compound & system & theory & remark & length of the Al–O bond [Å] & length of the Al–C bond [Å] & minimum adsorbate–substrate bond length d(Al–O) [Å] & max. Al-O bond length (adsorbate-substrate) [Å] & Δz above the uppermost heavy atom of the adsorbate-free surface [Å] \\
\hline
(0001)-oriented hexagonal La$_2$O$_3$ with a hydroxylated surface carrying 10.0 OH sites per nm² & Al atom (in CH4AlO; bonded to O and C, and to 2 O of the surface) of the adsorbed product of the step O-AlMe2* + H2O → O-AlMe(OH)* + CH4 (earlier: AlMe3 monomer binds at O-H and loses Me as CH4), at a coverage of 0.83/nm² & r2SCAN+rVV10 & one of several forms of this termination; the surface is metastable, as it has a lower form; the product may have lower forms & 1.79 & 1.97 & 1.76 & 1.80 & 0.8 \\